1T-ZrTe2 [P-3m1], +2.4% shear strain between [11-20] and [1-100] by r²SCAN+D3(BJ) → density of states within about 0.2 eV of the Fermi level 0.227 states/eV per atom, mean Fermi velocity 3.968 10⁵ m/s, energy relative to the unstrained cell 1.754 meV/atom, shear stress 0.760 GPa